Computed values

Compound & Case & Functional & Remark & Result \\
\hline
bare hex-La$_{2}$O$_{3}$(0001) & ordered monolayer of the phosphonic acid C6H7O3P (R-PO(OH)2 → RPO3H* + H*, R = phenyl, H* on a surface anion), molecular coverage 2.99 nm⁻², 2 per periodic cell & rev-vdW-DF2 & this kind of calculation missed its lab check; such changes were mostly too negative; protons moved, so the layer isn't quite the equation's product; includes a rearrangement of the surface & change in work function on coating (the step in the vacuum level, with no band bending) -0.64 eV \\
hydroxylated α-Al2O3(0001), with 15.3 bridging OH per nm² & ordered monolayer of the aminosilane C15H36N2Si (O-H* + R-SiMe2(NMe2) → O-SiMe2R* + HNMe2, R = 11-aminoundecyl), 3.41 molecules per nm², 2 per cell & optB88-vdW on rev-vdW-DF2 geometries & this kind of calculation missed its lab check; such changes were mostly too negative & change in work function on coating (the step in the vacuum level, with no band bending) 0.63 eV \\
pristine (110) surface of rutile SnO$_{2}$ & ordered monolayer of the carboxylic acid C8H8O2 (R-COOH → RCOO* + H*, R = benzyl, H* on a surface anion), molecular coverage 4.66 nm⁻², 2 per periodic cell & optB88-vdW on rev-vdW-DF2 geometries & this kind of calculation missed its lab check; sensitive to the slab's thickness; such changes were mostly too negative; not every molecule is bonded to the surface; protons moved, so the layer isn't quite the equation's product & change in work function on coating (the step in the vacuum level, with no band bending) -1.91 eV \\
bare Rh(111) & ordered monolayer of the phosphonic acid C12H11O3P (R-PO(OH)2 → RPO3H* + ½ H2, R = biphenyl-4-yl), 4.02 molecules per nm², 2 per cell & BEEF-vdW on rev-vdW-DF2 geometries & this kind of calculation missed its lab check; such changes were mostly too negative & change in work function on coating -1.49 eV \\
hydroxylated monoclinic HfO$_{2}$($\bar{1}$11) with 2.3 terminal and 2.3 bridging OH per nm² & ordered monolayer of the aminosilane C8H21NSi (O-H* + R-SiMe2(NMe2) → O-SiMe2R* + HNMe2, R = butyl), molecular coverage 2.29 nm⁻², 1 per periodic cell & rev-vdW-DF2 & this kind of calculation missed its lab check; such changes were mostly too negative & change in work function on coating (the step in the vacuum level, with no band bending) -0.29 eV \\
hexagonal 4H-SiC(0001) with one OH per top-layer Si & ordered monolayer of the aminosilane C10H16F9NSi (O-H* + R-SiMe2(NMe2) → O-SiMe2R* + HNMe2, R = 1H,1H,2H,2H-perfluorohexyl), molecular coverage 2.44 nm⁻², 1 per periodic cell & rev-vdW-DF2 & this kind of calculation missed its lab check; on the hexagonally stacked one of this polytype's two terraces; such changes were mostly too negative; the uncoated slab has two close forms, which differ in work function & change in work function on coating (the step in the vacuum level, with no band bending) 0.92 eV \\
Ta(110) (clean surface) & ordered monolayer of the amine C4H11N (R-NH2 → RNH2*, R = butyl), molecular coverage 3.72 nm⁻², 2 per periodic cell & r²SCAN+rVV10 on rev-vdW-DF2 geometries & this kind of calculation missed its lab check; such changes were mostly too negative & change in work function on coating -2.77 eV \\
bare tetragonal SrTiO3(001), SrO-ended & ordered monolayer of the carboxylic acid C13H26O2 (R-COOH → RCOO* + H*, R = dodecyl, H* on a surface anion), molecular coverage 3.3 nm⁻², 1 per periodic cell & optB88-vdW on rev-vdW-DF2 geometries & this kind of calculation missed its lab check; such changes were mostly too negative & change in work function on coating (the step in the vacuum level, with no band bending) 1.52 eV \\
Ag(111) (clean surface) & ordered monolayer of the alkyne C12H5F17 (R-C≡CH → RCC* + ½ H2, R = 1H,1H,2H,2H-perfluorodecyl), molecular coverage 2.78 nm⁻², 1 per periodic cell & r²SCAN+rVV10 on rev-vdW-DF2 geometries & this kind of calculation missed its lab check; such changes were mostly too negative & change in work function on coating 0.29 eV \\
Au(111) (clean surface) & ordered monolayer of the phosphonic acid C2H7O3P (R-PO(OH)2 → RPO3H* + ½ H2, R = ethyl), molecular coverage 3.43 nm⁻², 1 per periodic cell & optB88-vdW on rev-vdW-DF2 geometries & this kind of calculation missed its lab check; such changes were mostly too negative; noisy by about 0.05 eV; without the herringbone reconstruction & change in work function on coating -0.81 eV \\
bare ($\bar{1}$11) surface of the monoclinic polymorph of ZrO$_{2}$ & ordered monolayer of the carboxylic acid C7HF5O2 (R-COOH → RCOO* + H*, R = pentafluorophenyl, H* on a surface anion), molecular coverage 2.25 nm⁻², 1 per periodic cell & r²SCAN+rVV10 on rev-vdW-DF2 geometries & this kind of calculation missed its lab check; such changes were mostly too negative & change in work function on coating (the step in the vacuum level, with no band bending) -0.38 eV \\
clean (101) facet of anatase-phase TiO$_{2}$ & ordered monolayer of the thiol C6H6S (R-SH → RS* + H*, R = phenyl, H* on a surface anion), molecular coverage 5.17 nm⁻², 2 per periodic cell & optB88-vdW on rev-vdW-DF2 geometries & this kind of calculation missed its lab check; such changes were mostly too negative; not every molecule is bonded to the surface; protons moved, so the layer isn't quite the equation's product & change in work function on coating (the step in the vacuum level, with no band bending) -1.35 eV \\
bare Cu(110) & ordered monolayer of the carboxylic acid C5H10O2 (R-COOH → RCOO* + ½ H2, R = butyl), 3.72 molecules per nm², 1 per cell & rev-vdW-DF2 & this kind of calculation missed its lab check; such changes were mostly too negative; a thicker slab binds a little more weakly & change in work function on coating -0.32 eV \\
Pd(111) (clean surface) & ordered monolayer of the thiol C8H18S (R-SH → RS* + ½ H2, R = octyl), molecular coverage 3.81 nm⁻², 1 per periodic cell & rev-vdW-DF2 & this kind of calculation missed its lab check; r2SCAN+rVV10's magnetism here may be an artefact; such changes were mostly too negative & change in work function on coating -1.61 eV \\
Al(111) (clean surface) & ordered monolayer of the alcohol C8H18O (R-OH → RO* + ½ H2, R = octyl), molecular coverage 3.63 nm⁻², 1 per periodic cell & rev-vdW-DF2 & this kind of calculation missed its lab check; such changes were mostly too negative; a thicker slab binds a little more weakly & change in work function on coating -1.41 eV \\
Pt(111) (clean surface) & ordered monolayer of the sulfonic acid C18H38O3S (R-SO3H → RSO3* + ½ H2, R = octadecyl), molecular coverage 4.28 nm⁻², 2 per periodic cell & r²SCAN+rVV10 on rev-vdW-DF2 geometries & this kind of calculation missed its lab check; such changes were mostly too negative; includes a rearrangement of the surface & change in work function on coating -1.42 eV \\
bare Ru(10-10) & ordered monolayer of the carboxylic acid C5H10O2 (R-COOH → RCOO* + ½ H2, R = butyl), 3.49 molecules per nm², 2 per cell & optB88-vdW on rev-vdW-DF2 geometries & this kind of calculation missed its lab check; such changes were mostly too negative; noisy by about 0.05 eV & change in work function on coating -1.25 eV \\
pristine (110) surface of rutile GeO$_{2}$ & ordered monolayer of the carboxylic acid C19H38O2 (R-COOH → RCOO* + H*, R = octadecyl, H* on a surface anion), molecular coverage 2.8 nm⁻², 1 per periodic cell & r²SCAN+rVV10 on rev-vdW-DF2 geometries & this kind of calculation missed its lab check; sensitive to the slab's thickness; such changes were mostly too negative & change in work function on coating (the step in the vacuum level, with no band bending) -2.60 eV \\
bare CoSi2(111), ending in a Si-Co-Si trilayer & ordered monolayer of the phosphonic acid C4H11O3P (R-PO(OH)2 → RPO3H* + ½ H2, R = butyl), 3.28 molecules per nm², 2 per cell & r²SCAN+rVV10 on rev-vdW-DF2 geometries & this kind of calculation missed its lab check; such changes were mostly too negative; a proton has passed between the heads, so the equation gives their average form; includes a rearrangement of the surface & change in work function on coating -2.74 eV \\
Ir(111) (clean surface) & ordered monolayer of the carboxylic acid C12H24O3 (R-COOH → RCOO* + ½ H2, R = 11-hydroxyundecyl), molecular coverage 3.93 nm⁻², 1 per periodic cell & rev-vdW-DF2 & this kind of calculation missed its lab check; such changes were mostly too negative & change in work function on coating -3.13 eV \\
Co(0001) (clean surface) & ordered monolayer of the phosphonic acid C6H6F9O3P (R-PO(OH)2 → RPO3H* + ½ H2, R = 1H,1H,2H,2H-perfluorohexyl), molecular coverage 3.17 nm⁻², 1 per periodic cell & optB88-vdW on rev-vdW-DF2 geometries & this kind of calculation missed its lab check; such changes were mostly too negative; noisy by about 0.05 eV & change in work function on coating -0.16 eV \\
bare β-Mo2N(001) & ordered monolayer of the carboxylic acid C19H38O2 (R-COOH → RCOO* + ½ H2, R = octadecyl), 5.54 molecules per nm², 1 per cell & BEEF-vdW on rev-vdW-DF2 geometries & this kind of calculation missed its lab check; r2SCAN+rVV10's magnetism here may be an artefact; such changes were mostly too negative & change in work function on coating -0.82 eV \\
bare Ni(111) & ordered monolayer of the carboxylic acid C5H10O2 (R-COOH → RCOO* + ½ H2, R = butyl), 5.5 molecules per nm², 2 per cell & optB88-vdW on rev-vdW-DF2 geometries & this kind of calculation missed its lab check; such changes were mostly too negative; noisy by about 0.05 eV & change in work function on coating -1.51 eV \\
unmodified AlN (10$\bar{1}$0) surface & ordered monolayer of the phosphonic acid C11H23O3P (R-PO(OH)2 → RPO3H* + H*, R = undec-10-enyl, H* on a surface anion), molecular coverage 3.24 nm⁻², 1 per periodic cell & rev-vdW-DF2 & this kind of calculation missed its lab check; such changes were mostly too negative; protons moved, so the layer isn't quite the equation's product & change in work function on coating (the step in the vacuum level, with no band bending) 0.91 eV \\
W(110) (clean surface) & ordered monolayer of C6H6O (R-OH → RO* + ½ H2, R = phenyl), molecular coverage 3.54 nm⁻², 1 per periodic cell & optB88-vdW on rev-vdW-DF2 geometries & this kind of calculation missed its lab check; such changes were mostly too negative; noisy by about 0.05 eV & change in work function on coating -1.07 eV \\
bare β-Ga2O3(010) & ordered monolayer of the phosphonic acid C6H7O3P (R-PO(OH)2 → RPO3H* + H*, R = phenyl, H* on a surface anion), 4.37 molecules per nm², 3 per cell & BEEF-vdW on rev-vdW-DF2 geometries & this kind of calculation missed its lab check; such changes were mostly too negative; protons moved, so the layer isn't quite the equation's product & change in work function on coating (the step in the vacuum level, with no band bending) -1.26 eV \\
β-Si3N4(0001) with 6.0 OH and 6.0 NH per nm² & ordered monolayer of the silanetriol C7H10O3Si (O-H* + R-Si(OH)3 → O-Si(OH)2R* + H2O, R = benzyl), 4 molecules per nm², 2 per cell & r²SCAN+rVV10 on rev-vdW-DF2 geometries & this kind of calculation missed its lab check; such changes were mostly too negative; the silanes aren't cross-linked & change in work function on coating (the step in the vacuum level, with no band bending) -1.16 eV \\
unmodified RuAl (110) surface & ordered monolayer of the thiol C6H5F9S (R-SH → RS* + ½ H2, R = 1H,1H,2H,2H-perfluorohexyl), molecular coverage 2.66 nm⁻², 1 per periodic cell & BEEF-vdW on rev-vdW-DF2 geometries & this kind of calculation missed its lab check; r2SCAN+rVV10's magnetism here may be an artefact; such changes were mostly too negative & change in work function on coating 0.19 eV \\
H/Ge(111) (1 ML, on-top sites) & ordered monolayer of the alkene C12H7F17 (Ge-H* + R-CH=CH2 → Ge-CH2CH2R*, R = 1H,1H,2H,2H-perfluorodecyl), molecular coverage 2.41 nm⁻², 1 per periodic cell & BEEF-vdW on rev-vdW-DF2 geometries & this kind of calculation missed its lab check; such changes were mostly too negative & change in work function on coating (the step in the vacuum level, with no band bending) -0.06 eV \\
unmodified TiN (100) surface & ordered monolayer of the phosphonic acid C6H2F5O3P (R-PO(OH)2 → RPO3H* + ½ H2, R = pentafluorophenyl), molecular coverage 3.2 nm⁻², 2 per periodic cell & rev-vdW-DF2 & this kind of calculation missed its lab check; such changes were mostly too negative & change in work function on coating 1.59 eV \\